Computed values

HSE06 on r2SCAN geometries gives a Zn atom (neighbours O at 1.89, 1.89 and 1.92 Å; H at 1.77 Å; nearest metal Zn at 2.79 Å; 1.77 Å from the defect) at interstitial H (charge 0; as H on metal; nearest metals Zn at 1.8 Å, Zn at 1.8 Å, Zn at 1.8 Å, In at 2.9 Å and Zn at 3.3 Å) in amorphous multicomponent oxide with In, Ga and Zn cations in a mole ratio of 5:1:6 (remark: a learned potential made the glass; the structure isn't a minimum in HSE06; this form is never the stable one in HSE06) a s-projected atomic spin population (PAW sphere) of -0.007 electrons, a p-electron spin moment of the atom within its PAW sphere of 0.014 electrons and a local d spin magnetization in the PAW sphere of 0.042 electrons.

ωB97M-V/SMD//B3LYP-D4 with no outer waters predicts that [Co(NH2OH)2(H2O)4]²⁺ dissolved in water (octahedral, quartet, ligand bound by 1 O on N and 1 amine N, protonated at O on N and amine N; ligand, in any protonation state: hydroxylamine) has a Co partial atomic charge (IAO) of 1.40 e, an IAO fragment charge averaged over the NH2OH ligands of 0.11 e, a mean IAO charge of the aqua ligands of 0.09 e, a max q_IAO(H) of 0.437 e and a spin population on Co of 2.77.

ωB97M-V//ωB97X-D3(BJ) predicts that the gas-phase reaction CrOF⁻ → CrO⁻ + F (remark: not checked against measurements; a ground state's spin is unsure) has a D(0 K) of 6.01 eV.

r2SCAN+rVV10 gives the reaction [C2H5O]* + Ru(PhEt)(Et-chd) → [C2H5O]Ru(PhEt)* + Et-chd (Ru(PhEt)(Et-chd) = (1-ethyl-1,4-cyclohexadiene)(ethylbenzene)ruthenium) at a full inhibitor layer of ethanol (bound by EtOH → C2H5O* + ½ H2; 6.7 per nm²), less one molecule per cell, on clean TiN (100) facet (surface cell area 1.78 nm²) (remark: not checked against measurements; from a constrained structure, not a true saddle; its electronic state is in doubt) an Ea from the adsorbed state of 4.13 eV.